Calculations on a substitutional Be dopant in aluminium [Fm-3m, cubic] with DFT (r2SCAN) yield an atomic magnetic moment of beryllium of 0 μB, a relaxation volume ΔV_rel of -6.8 Å3 and a minimum Be-Al distance of 2.77 Å.

Calculations on beryllium interstitial in amorphous TiB2 (relaxed from the largest voids, mean over sites) with DFT (r2SCAN) (remark: a learned potential made the glass) yield a magnetic moment on Be at the transition state for the lowest-energy-barrier hop of 0 μB and a nearest-neighbor distance of Be at the saddle point of the lowest-barrier hop of 1.84 Å.